Simulation summary

At the DFT-r2SCAN level, the Mn_Ni defect in vanadium cobalt nickel silicide V3Co2NiSi3 [P3m1] (1/4 substitution) shows an average DOS within approximately ±0.4 eV of the Fermi level of 0.373 states/eV per atom, a degree of spin polarisation around E_F of 20.41 %, a net magnetic moment of the simulation cell (spin only) of 1.023 μ_B and a max. atomic spin moment m_s of 0.737 μ_B. According to LAK, Ge3C [R3m] has an average DOS within approximately ±0.4 eV of the Fermi level of 0.084 states/eV per atom. At the DFT-PBEsol level, the H_i[0] defect in Ti2AlCu intermetallic [P4/mmm] (32 atoms per supercell) shows an average DOS within approximately ±0.4 eV of the Fermi level of 0.901 states/eV per atom. According to rVV10, PtMo3Te5Se3 [Pm] has an average DOS within approximately ±0.4 eV of the Fermi level of 0.340 states/eV per atom. According to DFT-PBEsol, the V_Fe[0] defect in CoFe intermetallic [Pm-3m] (32 atoms per supercell) (remark: doubtful) has an average DOS within approximately ±0.4 eV of the Fermi level of 0.655 states/eV per atom and a degree of spin polarisation around E_F of -46.49 %. According to revTPSS, Li [Im-3m] has an average DOS within approximately ±0.4 eV of the Fermi level of 0.481 states/eV per atom. At the DFT-PBEsol level, fcc La [Fm-3m] shows an average DOS within approximately ±0.4 eV of the Fermi level of 1.625 states/eV per atom. At the DFT-PBEsol level, the Au_Ru defect (next to 2 Pt, 4 Rh and 6 Ru) in Ru2RhPt intermetallic [Pmm2] (dopant: Au, 25%) shows an average DOS within approximately ±0.4 eV of the Fermi level of 1.397 states/eV per atom. According to DFT (LDA), the V_Se[0] defect (site 1 of 3) in Cu2SSe [P3m1] (36 atoms per supercell) has an average DOS within approximately ±0.4 eV of the Fermi level of 0.420 states/eV per atom. At the rev-vdW-DF2 level, a neutral Si vacancy (next to 5 Si, 3 Ta and 2 W) in TaW2Si6 [C2/m] (27-atom cell) shows an average DOS within approximately ±0.4 eV of the Fermi level of 0.336 states/eV per atom. According to DFT-PBEsol, the Hf_Ti defect in titanium oxide TiO [P63/mmc] (1/18 substitution) has an average DOS within approximately ±0.4 eV of the Fermi level of 0.431 states/eV per atom. At the rev-vdW-DF2 level, the Si_Ge defect in yttrium cobalt germanide YCo2Ge2 [I4/mmm] (1/10 substitution) shows an average DOS within approximately ±0.4 eV of the Fermi level of 0.638 states/eV per atom. According to RPBE+D3, a (10-10)-oriented hcp Cd surface [P63/mmc] (10.2 Å thick) has an average DOS within approximately ±0.4 eV of the Fermi level of 0.347 states/eV per atom. According to DFT-PBE, the yttrium iron silicide YFe2Si2 [I4/mmm] (remark: doubtful) has an average DOS within approximately ±0.4 eV of the Fermi level of 0.832 states/eV per atom. According to DFT (LDA), the V_Ge[0] defect (site 2 of 3) in Sn2Ge3Si7 [P3m1] (36 atoms per supercell) has an average DOS within approximately ±0.4 eV of the Fermi level of 0.221 states/eV per atom. At the DFT-r2SCAN level, Ru2CoNiAl4 intermetallic [R-3m] shows an average DOS within approximately ±0.4 eV of the Fermi level of 0.199 states/eV per atom. At the DFT-r2SCAN level, Li3Au intermetallic [Fm-3m] shows an average DOS within approximately ±0.4 eV of the Fermi level of 0.308 states/eV per atom. At the DFT-PBE level, the Pb_Pt defect in PtPd2 intermetallic [P-3m1] (dopant: Pb, 25%) (remark: doubtful) shows an average DOS within approximately ±0.4 eV of the Fermi level of 1.157 states/eV per atom. According to WC, a neutral N-on-As antisite in Ga3AlN3As [P3m1] (32-atom cell) has an average DOS within approximately ±0.4 eV of the Fermi level of 0.096 states/eV per atom. At the DFT-PBEsol level, the Zr_Hf defect in Hf [Cmcm] (3.12% Zr doping, +0.75% biaxial strain in the (10-10) plane) shows an average DOS within approximately ±0.4 eV of the Fermi level of 0.907 states/eV per atom. According to DFT-PBEsol, TiTaGe2Si2 [F222] has an average DOS within approximately ±0.4 eV of the Fermi level of 0.291 states/eV per atom. At the DFT-PBE level, the zirconium nitride ZrN [I4/mmm] (ε_biaxial = -0.75%, strain plane (001)) shows an average DOS within approximately ±0.4 eV of the Fermi level of 0.328 states/eV per atom. At the DFT-r2SCAN level, the Bi_Pb defect in lead germanide PbGe [F-43m] (dopant: Bi, 6.25%) shows an average DOS within approximately ±0.4 eV of the Fermi level of 0.159 states/eV per atom. At the DFT-r2SCAN level, the Ga_Mg defect in AlB2-type MgB2 (1/8 substitution) shows an average DOS within approximately ±0.4 eV of the Fermi level of 0.200 states/eV per atom.